InAlP2:Se (space group P-4m2) with Se substituting 1.56% of P, [Se_P] = 3.4×10²⁰ cm⁻³, ordered alloy phase, periodic dopants in the neutral charge state, undoped r2SCAN lattice vectors, spin-orbit effects omitted by r²SCAN (remark: not checked against measurements) → energy of the conduction-band valley at fractional position 0.21 along the Γ→Z line relative to the conduction-band minimum, undoped host 0.133 eV, change in the conduction valley energy at 0.21 of the Γ→Z path relative to the band edge due to doping -0.001 eV, undoped-host energy of the conduction-band valley at R measured from the conduction band minimum 0.264 eV, doping-induced change in the energy of the R-point electron valley above the conduction band edge -0.002 eV